Calculations on Pb2Li2S3 (space group R-3m) with HSE06+D3 yield a magnetic moment per atom of 0.0 μB/atom.
Calculations on Ba3CuGa2 (space group C2/c) with DFT-r2SCAN yield a magnetic moment per atom of 0.0 μB/atom.
With rev-vdW-DF2, we obtain for Nb2Se (space group P4/nmm) a magnetic moment per atom of 0.0 μB/atom.
Calculations on Sn2AgNa2 (space group I4_1/amd) with r²SCAN+rVV10 yield a magnetic moment per atom of 0.0 μB/atom.